First-principles data

At the r²SCAN+rVV10 level, iridium niobium sulfide (IrNb3S8) (space group C2/c) shows a V/N of 19.3 Å^3/atom.
According to r2SCAN, Ti2WC3 (space group C2/m) has a V/N of 10.1 Å^3/atom.